| Compound | System | Theory | Remark | Result |
|---|---|---|---|---|
| cubic cadmium(II) telluride | lead incorporated on the cadmium sublattice, μ_tot(q = +2) = 0 μB, μ_tot(q = +1) = 1 μB | DD-r²SCAN | from an extrapolated curve; such barriers missed their lab check, and real ones can be far lower | height of the crossing point above the initial-state minimum in the configuration coordinate diagram, electron capture at q = +2 1.34 eV |
| vitreous Al₂SiO₅ | reaction Al-O + HCl → Al-Cl + H-O of one molecule with one Al-O bond, one representative bond of length 1.75 Å between the attacked Al (bound to 4 O) and the departing O (bound to 1 Si and 2 Al, at 116° and 150° to the bond) | r²SCAN on r²SCAN+rVV10 geometries | not checked against measurements; a learned potential made the glass; the search is unsure in glasses with a metal | insertion energy of the intact molecule from the gas phase to a site beside the bond in the empty glass 3.94 eV |